Calculated properties

Within PBEsol, CuAu-type In0.5Ga0.5As is found to have an a-axis length of 4.145 Å, a lattice parameter c of 5.909 Å, a mass per unit volume of 5.468 g/cm³, a mean nearest-neighbor separation of 2.513 Å and an As–neighbour distance averaged over the 4 closest atoms of 2.547 Å.
A neutral Se vacancy defect (v_Se) (site 3 of 4) in MnBi2Se4 (space group P-1, no. 2) (28-atom host supercell) was studied in HSE06 (remark: not the ground state), where its calculated widest gap in the density of states around EF equals 0.859 eV, its calculated gap between the highest occupied and lowest unoccupied levels equals 0.859 eV, its total spin magnetic moment of the cell equals 20 Bohr magnetons and its largest single-site spin moment (m_max) equals 4.380 Bohr magnetons.
A (11-20)-oriented surface of bismuth phosphide (BiP) (space group R3m, no. 160) (12.2 Å thick layer) was studied in SCAN (remark: doubtful: it includes the strain energy of another functional's geometry), where its surface energy σ equals 0.48 J m⁻².
Substitutional N on the O site (N_O) (4-fold site) in LiMnVO4 (space group Cmcm, no. 63) (N doping level: 12.5%) was studied in r2SCAN (remark: not the ground state), where its calculated widest gap in the density of states around EF equals 0.439 eV and its calculated gap between the highest occupied and lowest unoccupied levels equals 0.000 eV.